{"formula": "Ga2SeS", "case": "neutral Se-on-Ga antisite (next to 1 Ga, 1 S and 2 Se) in a sheet, 32-atom cell", "xc": "r2SCAN meta-GGA", "remark": "doubtful", "E_vac − E_CBM [eV]": 5.08}
{"formula": "orthorhombic LiLa2O3H", "sg": "No. 71", "case": "(010) face, 9.3 Å film", "xc": "BLYP", "E_vac − E_CBM [eV]": 1.53}